Simulation summary

- amorphous InGaZnO4 quenched at 270 K/ps, Zn atom (bonded to 4 O; 3.82 Å from the defect) at an O vacancy (charge +2; the missing O was bonded to 2 In and 1 Ga; nearest metals Ga at 1.9 Å, In at 2.4 Å, In at 2.6 Å, Ga at 3.5 Å and Ga at 3.5 Å): HSE06 on r2SCAN geometries (remark: such values missed their lab check; a learned potential made the glass) ⁶⁷Zn quadrupole coupling constant (C_Q) -22.3 MHz